First-principles data

r²SCAN+rVV10 predicts that the clean Al(110) surface after uptake of 13.3 N atoms/nm² (0.90 nm² slab cell) (remark: a rebuilt layer, which a real surface needn't reach; from a provisional projection) has an initial (pre-modification) average ICOHP of the surviving Al–Al back bonds of a lifted surface Al that gains 3 N from the added atoms of -1.96 eV and a bond-averaged ICOHP of the back bonds to Al left intact by the modification (modified surface, outwardly displaced surface Al bound to 3 added N) of -0.70 eV.